formula	system	theory	remark	result
reaction of adsorbed cyclo[CH2CHCHCH2CHCHCHCH] with adsorbed O to adsorbed cyclo[CH2CHCHCHCHCHCHCH] and OH on Rh(100)	-	harmonic transition-state theory on r²SCAN+rVV10//rev-vdW-DF2	the same calculation in rev-vdW-DF2 missed its lab check on barriers	log10 of the forward rate constant in site⁻¹ s⁻¹ at 200 °C and unit coverages 0.9; log10 of the forward rate constant in site⁻¹ s⁻¹ at 300 °C and unit coverages 2.9; log10 of the forward rate constant in site⁻¹ s⁻¹ at 400 °C and unit coverages 4.3; lg(k_rev/s⁻¹) at 300 °C, site-normalised, unit coverages -1.4
reaction Ru(chd)(CO)3* → Ru(cyclo[CH2CHCHCHCHCH])(CO)3* + H* on Ru(10-15) precovered with 5.9 O per nm²	1.69 nm² cell, chd: 1,3-cyclohexadiene	harmonic transition-state theory on r²SCAN+rVV10//rev-vdW-DF2	the same calculation in rev-vdW-DF2 missed its lab check on clean surfaces' barriers; a ligand is bound by another atom than usual; the layer rearranges into a higher form than its reference, and a lower one may exist; an adsorbed state may be short-lived; the search may have missed a lower arrangement of the layer; may be too fast, as any rise to the separated fragments isn't counted	200 °C forward rate constant, log10(k/s⁻¹) 1.3; 300 °C forward rate constant, log10(k/s⁻¹) 3.4; 400 °C forward rate constant, log10(k/s⁻¹) 4.9
reaction Ir(cod)(Cp)* → Ir(cyclo[CCH2CH2CHCHCH2CH2CH])(Cp)* + H* on Ir(211) precovered with 1.6 (Cp) per nm²	1.82 nm² cell, cod: 1,5-cyclooctadiene	harmonic transition-state theory on RPBE//rev-vdW-DF2	an adsorbate's ring lies on the surface, and has nearly left its metal; the barrier may be far too high, as the path may not begin at the reactant's lowest pose; may be too fast, as any rise to the separated fragments isn't counted; the reactant is unbound in this method, so this means little	200 °C forward rate constant, log10(k/s⁻¹) 5.0; 300 °C forward rate constant, log10(k/s⁻¹) 6.4; 400 °C forward rate constant, log10(k/s⁻¹) 7.4
HCOOH* → COOH* + H* on acac-precovered Mo(321) (1.8 acac/nm²)	1.67 nm² cell, acac: acetylacetonate	harmonic transition-state theory on optB88-vdW//rev-vdW-DF2	the same calculation in rev-vdW-DF2 missed its lab check on clean surfaces' barriers; the layer has a lower arrangement that the search missed	200 °C forward rate constant, log10(k/s⁻¹) 10.8; 300 °C forward rate constant, log10(k/s⁻¹) 11.2; 400 °C forward rate constant, log10(k/s⁻¹) 11.4; lg(k_rev/s⁻¹) at 300 °C, site-normalised, unit coverages 4.7
Zr(CH3)I3* + H* → ZrI3* + CH4* step on Al-terminated ZrAl3(110) with the D0₂₃ structure	-	harmonic transition-state theory on r²SCAN+rVV10//rev-vdW-DF2	the same calculation in rev-vdW-DF2 missed its lab check on barriers	log10 of the forward rate constant in site⁻¹ s⁻¹ at 200 °C and unit coverages 3.1; log10 of the forward rate constant in site⁻¹ s⁻¹ at 300 °C and unit coverages 4.9; log10 of the forward rate constant in site⁻¹ s⁻¹ at 400 °C and unit coverages 6.2; lg(k_rev/s⁻¹) at 300 °C, site-normalised, unit coverages 4.6
loss of one H atom from adsorbed CHNH2 to the surface, forming CNH2* and H*, on Al-terminated NiAl(100)	-	harmonic transition-state theory on optB88-vdW//rev-vdW-DF2	the same calculation in rev-vdW-DF2 missed its lab check on barriers	200 °C forward rate constant, log10(k/s⁻¹) 0.6; 300 °C forward rate constant, log10(k/s⁻¹) 3.0; 400 °C forward rate constant, log10(k/s⁻¹) 4.7; lg(k_rev/s⁻¹) at 300 °C, site-normalised, unit coverages 6.6